Computed values

formula	symmetry	system	functional	remark	result
Nb5C6	P63/mcm, hexagonal	on the lattice of Nb5N6	DFT (r2SCAN)	-	density of states within about 0.4 eV of the Fermi energy 0.336 states/eV per atom
ReWS3Se	P3m1, trigonal	-	PBE+D3(BJ)	-	calculated density 8.476 g/cm^3; mean nearest-neighbour distance 2.422 Å; cell length a 3.177 Å; length of lattice vector c 24.43 Å; mean distance d_avg of the 6 nearest atoms from the W site 2.440 Å
AlGa2P2Sb	Imm2, orthorhombic	-1.5% biaxial strain in the (001) plane	DFT (PBEsol)	-	cell length a 3.950 Å; b 3.952 Å; length of lattice vector c 17.26 Å; calculated density 4.314 g/cm^3; mean nearest-neighbour distance 2.411 Å; minimum distance from Ga to its nearest neighbors 2.377 Å
SnS	-	2D sheet	DFT (LDA)	doubtful	m_e* 1.03 m₀
GeSi2	P-3m1, trigonal	+1.2% uniaxial strain along [1-100]	GW (G₀W₀@PBE)	doubtful: the k-points may have missed a band edge, or a crossing of bands	calculated band gap 0.94 eV
Be12Pt	I4/mmm	+2.25% uniaxial strain along [001], other dimensions held	DFT (r2SCAN)	-	density of states within about 0.4 eV of the Fermi energy 0.144 states/eV per atom; E(ε) − E(0) 4.215 meV per atom; stress along the uniaxial loading direction (positive for tension) 6.850 GPa
AlN	Fm-3m, cubic	-1% biaxial strain in the (001) plane	PET-MAD-S 1.6+D3(BJ) (machine-learned potential)	-	softest optical mode frequency at q = 0 (negative if unstable) 429.0 cm^-1
ZrHfO4	P-4m2, tetragonal	-2.25% biaxial strain in the (001) plane	PET-MAD-S 1.6 (machine-learned potential)	-	E(ε) − E(0) 21.55 meV per atom; mean biaxial stress (tension positive) -14.12 GPa
AlGaN2	P3m1, trigonal	+4.5% biaxial strain in the (0001) plane	HSE06@PBE	-	calculated min. direct gap 3.432 eV
ScSbSeTe2	P21/m, monoclinic	-4.5% biaxial strain in the (001) plane, other dimensions held	PBE+D3(BJ)	doubtful	m_e* 1.01 m₀
InCu2Ni3Dy	R-3m, rhombohedral	-	DFT (PBE)	-	cell length a 4.942 Å; length of lattice vector c 29.51 Å
Rb2IBr	P4/mmm, tetragonal	on the lattice of Cs2IBr	hybrid DFT (HSE06)	-	calculated band gap 4.02 eV